r2SCAN predicts that ZrSc4 in I4/m has a calculated band gap of 0.00 eV.
r²SCAN-L gives Pb substituting for Bi in Pd3Bi2MnO8 in P-1 (1 in 4) (remark: doubtful: it includes the strain energy of another functional's geometry) a substitution energy of -0.18 eV.
HLE17 gives a 2D slab of YAsS4 in P-1 (N = 2 layers) a calculated band gap of 1.93 eV.
r²SCAN+rVV10 gives a substitutional nitrogen impurity at the oxygen site (site 1 of 7) in lithium chromium pyrophosphate in P2_1 (1/28 substitution) a calculated widest gap near the Fermi level of 1.308 eV and a calculated gap between filled and empty levels of 0.984 eV.